{"formula": "Y3Si5 on In2AsP(001)", "xc": "r2SCAN with HSE06 band edges", "remark": "this method failed a lab check: a barrier's change between two contacts on one III–V crystal; this method failed a lab check: a barrier's change between two nitrides or other such compounds on Si or Ge", "φBn [eV]": -0.20, "φBp [eV]": 0.96}
{"formula": "single-layer GaS/IrTe2 interface", "xc": "r2SCAN+rVV10 with HSE06 band edges", "remark": "this method failed a lab check: a barrier's change between two contacts, against spectra", "φBn [eV]": 1.249, "φBp [eV]": 2.025}
{"formula": "amorphous Zn0.8Hf0.2O1.2/GaN interface", "xc": "r2SCAN with hybrid band edges", "remark": "a learned potential made the glass; this method failed a lab check: barrier for electrons", "electron barrier height [eV]": -0.004}
{"formula": "MgCu2/AlN(0001) interface", "xc": "r2SCAN with HSE06 band edges", "remark": "this method failed its lab check", "φBn [eV]": 2.87, "φBp [eV]": 2.74}
{"formula": "amorphous Ge0.7Si0.3O2 on GaN", "xc": "r2SCAN with hybrid band edges", "remark": "a learned potential made the glass; this method failed a lab check: barrier for electrons", "electron barrier height [eV]": 1.625}
{"formula": "hexagonal BeO(10-10) with a rhombohedral Bi3Se4(0001) overlayer", "xc": "r2SCAN+rVV10 with HSE06 band edges", "remark": "this method failed a lab check: a barrier's change between two metals on one substrate", "φBn [eV]": 5.98, "φBp [eV]": 3.61}
{"formula": "orthorhombic Ca3VN3(100) with a cubic Mo3Ga(100) overlayer", "xc": "r2SCAN+rVV10 with HSE06 band edges", "remark": "this method failed a lab check: a barrier's change between two metals on one substrate", "φBn [eV]": 1.05, "φBp [eV]": 0.86}
{"formula": "amorphous Ca0.8La0.2O1.1/Si interface", "xc": "r2SCAN with hybrid band edges", "remark": "a learned potential made the glass; this method failed its lab check", "electron barrier height [eV]": 1.241, "hole barrier height [eV]": 2.318}
{"formula": "trigonal CaZn2As2(0001) with a tetragonal NbAs(001) overlayer", "xc": "r2SCAN+rVV10 with HSE06 band edges", "remark": "this method failed a lab check: a barrier's change between two metals on one substrate", "φBn [eV]": 0.64, "φBp [eV]": 0.57}
{"formula": "NbS/AlGaN2(000-1) interface", "xc": "r2SCAN with HSE06 band edges", "remark": "this method failed its lab check", "φBn [eV]": 1.97, "φBp [eV]": 2.21}
{"formula": "Au3Cu on c-BN(001)", "xc": "r2SCAN with HSE06 band edges", "remark": "this method failed its lab check", "φBn [eV]": 3.63, "φBp [eV]": 2.15}
{"formula": "PdSn/BAs(001) interface", "xc": "r2SCAN with HSE06 band edges", "remark": "this method failed its lab check", "φBn [eV]": 1.42, "φBp [eV]": 0.34}
{"formula": "4H SiC(10-10) with a MAX-phase Ti2GaN(0001) overlayer", "xc": "r2SCAN+rVV10 with HSE06 band edges", "remark": "this method failed a lab check: a barrier's change between two metals on one substrate", "φBn [eV]": 1.39, "φBp [eV]": 1.75}
{"formula": "interface between Au(001) and CaMoO4(001) (scheelite type)", "xc": "r2SCAN+rVV10 with HSE06 band edges", "φBn [eV]": 1.09}
{"formula": "Pd3Pb/β-Ga2O3(001) interface", "xc": "r2SCAN with HSE06 band edges", "remark": "this method failed its lab check", "φBn [eV]": 1.05, "φBp [eV]": 3.14}
{"formula": "C-type Gd2O3(110) with an α-Pt2Si(101) overlayer", "xc": "r2SCAN+rVV10 with HSE06 band edges", "remark": "this method failed a lab check: a barrier's change between two metals on one substrate; 4f levels left out", "φBn [eV]": 2.75, "φBp [eV]": 2.64}